First-principles data

crystal	space group	system	method	d_min(W–Te), q = +1 [angstrom]	Δr(W) from the lattice site, q = +1 [angstrom]	d_min(W–Te), q = 0 [angstrom]	Δr(W) from the lattice site, q = 0 [angstrom]
BiSbTe3	P2/m	W on Sb's site, an ordered alloy	HSE06	2.76	0.15	2.82	0.20